| Formula | System | Theory | Remark | Mean initial-state Ti 2p binding energy shift relative to the electrode-interior average [eV] | Lower end of the range of initial-state Ti 2p XPS shifts relative to the mean line within the electrode [eV] | Maximum initial-state ΔE$_{B}$(Ti 2p) relative to the mean E$_{B}$ inside the electrode [eV] |
|---|---|---|---|---|---|---|
| orthorhombic-phase Hf$_{0.5}$Zr$_{0.5}$O$_{2}$ with TiN(111) top and bottom electrodes | model's 3 Ti atoms bonded to three N, one Hf and one O in the electrode in a stack | PBEsol on r²SCAN geometries | atoms' shifts narrowly missed their lab check; one small model of the interface; the stack's own moments are left out | -0.52 | -0.70 | -0.38 |
| amorphous HfO2 between TiN(001) electrodes with 5.2 more O per nm² | model's 2 Ti atoms bonded to five N and two O in the electrode in a stack | PBEsol on r²SCAN geometries | atoms' shifts narrowly missed their lab check; one small model of the interface; the stack has a lower, rebuilt form | 0.84 | 0.73 | 0.94 |
| non-crystalline Al$_{2}$O$_{3}$ confined between the (001) faces of two TiN electrodes | model's 39 Ti atoms bonded to six N in the electrode in a stack | PBEsol on r²SCAN geometries | atoms' shifts narrowly missed their lab check; one small model of the interface; the stack has a lower, rebuilt form | -0.09 | -0.24 | 0.03 |